Calculations on Sc3Hf3MnSb2 in P-62m, #189 with r2SCAN yield a states at the Fermi level of 0.85 per eV per atom.